DFT results

1. ordered HgS0.5Se0.5 [P3m1], (11-20) facet, film thickness 6.5 Å: PBE ionization energy 5.7 eV
2. indium metal [P63/mmc], (10-10) facet, film thickness 11.6 Å: revPBE+D3(BJ) work function 3.7 eV; vs experiment: In (I4/mmm): work function 4.15 eV (polycrystal)
3. LiNb2O5 [Pmmn]: PBEsol lattice constant a 4.051 Å, lattice constant b 12.12 Å, lattice constant c 3.954 Å, density 4.668 g/cm³, mean distance to the nearest neighbour 1.913 Å, shortest distance between two atoms 1.802 Å
4. ScIn2N3 [Cc]: vdW-DF-cx mean electron mass 0.27 m_e